DFT results

At the HSE06 on r²SCAN geometries level, an O atom (bonded to 2 Ga and 1 Zn; 2.64 Å from the defect) at an O vacancy holding one H (charge +1; as H on metal; the missing O was bonded to 2 In and 1 Ga; nearest metals Ga at 1.5 Å, In at 2.2 Å, In at 2.7 Å, Ga at 3.5 Å and Ga at 3.6 Å) in amorphous InGaZnO4 generated with a cooling rate of 270 K/ps (remark: such values missed their lab check; a learned potential made the glass) shows a ¹⁷O quadrupole coupling constant (C_Q) of 5.79 MHz.